Calculations on the band of the symmetric C-H stretch of CH3 bonded to N (3 modes per cell) at the reacting site after the step O-H* + Hf(NEtMe)4 → O-Hf(NEtMe)3* + HNEtMe on α-cristobalite SiO2(101) with a single-silanol density of 4.9 nm⁻² (slab model with a cell area of 1.6 nm²) with r2SCAN+rVV10 (remark: the product may have lower forms) yield a mean length of the stretching bonds of 1.101 Å and a Cartesian force constant between the bond's two atoms (along the bond) of 27.3 eV/Å².